NSc2Sn(11-20) surface (space group P63/mmc), 6.5-Å-thick slab / r2SCAN meta-GGA / workfunction: 3.23 eV
GeTiV(001) surface (space group P4/nmm), 14.0-Å-thick slab / MVS / workfunction: 3.20 eV
B2Fe2N3Y3(100) surface (space group I4/mmm), 3.4-Å-thick slab / DFT (PBEsol) / workfunction: 3.02 eV
Mg5Y(101) surface (space group P4/mmm), 13.3-Å-thick slab / r2SCAN meta-GGA / workfunction: 3.59 eV
BiNOTh2(100) surface (space group I-4m2), 8.1-Å-thick slab / HSE06 hybrid DFT (remark: doubtful) / workfunction: 3.10 eV
Pt3Si(001) surface (space group Pnma), 13.8-Å-thick slab / BEEF-vdW / workfunction: 5.29 eV
Hf4O(110) surface (space group Fdd2), 14.9-Å-thick slab / DFT (PBEsol) / workfunction: 3.47 eV
NbPt2, (110) thin film, ~10 Å thick / DFT-LDA / workfunction: 4.88 eV